{"compound": "hydrogen interstitial close to the amorphous ZrO2/amorphous Al2O3 interface", "system": "d = 1.6 Å from interface 2 into a-ZrO2, bonding: 1 O (q = +1), 2 Zr (q = -1)", "method": "HISS", "remark": "one site in one model; its depth differs with its charge; the same calculation in HSE06 missed its lab check", "+1/-1 trap level above the valence band edge of amorphous ZrO2 [eV]": 4.12}